Calculated properties

CoP2SrV(100) slab (I-4m2), 7.6 Å thin film | GGA-PBEsol | mean density of states in a window of roughly ±0.2 eV centred on EF: 0.659 states/eV per atom | DOS spin polarization near EF: 30.25 % | largest atomic spin magnetic moment: 1.143 μ_B
CuPt2W(110) slab (P4/mmm), 7.8 Å thin film | SOGGA | calculated bandgap: 0.0 eV
LaRhZn11 (P-1) | r2SCAN meta-GGA | mean density of states in a window of roughly ±0.4 eV centred on EF: 0.347 states/eV per atom
O4SeTe (Pmc21) | LAK | calculated bandgap: 4.1 eV
AlFe2Pd8(100) slab (C2/m), 19.8 Å thin film | HSE06 hybrid DFT (remark: doubtful: it includes the strain energy of another functional's geometry) | γ_surf: 1.6 J m-2
PdTa2(001) slab (P4/nmm), 9.3 Å thin film | r2SCAN+D3(BJ)-ATM | electron work function: 4.3 eV
Co3IrNi(11-20) slab (R3m), 5.1 Å thin film | DFT-LDA (remark: doubtful: it includes the strain energy of another functional's geometry) | γ_surf: 3.3 J m-2
O4SnZr (C2/c) | r2SCAN meta-GGA | V/N: 11 Å³/atom
ordered Sc0.75Ga0.25N(010) slab (C2/m), 4.7 Å thin film | HSE06 hybrid DFT | average nearest-neighbor distance: 2.005 Å | slab thickness d between the centres of the outermost atoms: 3.074 Å | shortest interatomic distance: 1.850 Å
As3BrCa2O12Pb3 (P63/m) | GGA-PBEsol | hole effective mass (harmonic mean over directions): 1.196 m_e | G_Hill: 27.02 GPa | modulus of elasticity (Hill average): 71.06 GPa | single-crystal elastic constant C11: 93.68 GPa | single-crystal elastic constant C12: 33.88 GPa | single-crystal elastic constant C13: 52.12 GPa
AgAl2Au2Sr(11-20) slab (P-3m1), 8.8 Å thin film | r2SCAN+rVV10 | mean density of states in a window of roughly ±0.2 eV centred on EF: 0.476 states/eV per atom
AlN2Zr4 (Cmcm) | r2SCAN meta-GGA | E_form: -1.3 eV/atom